{"compound": "amorphous SiO2 with 4.1 OH/nm²", "system": "reaction O-[C3H9Si]* + HfCl4 → O-HfCl3* + [C3H9Si]Cl at a full inhibitor layer of (dimethylamino)trimethylsilane (bound by SiMe3(NMe2) + H* → SiC3H9* + C2H7N; 2.8 per nm²), 1.45 nm² cell", "method": "rev-vdW-DF2//r²SCAN+rVV10", "remark": "not checked against measurements; one patch of a glass that a learned potential made; the slab has a lower form", "TS energy relative to separated reactants [eV]": 1.10, "surface reaction barrier starting from the adsorbed state [eV]": 1.49, "reaction energy to the adsorbed products, relative to the separated reactants [eV]": -0.58, "overall reaction energy, separated reactants to separated products [eV]": -0.02}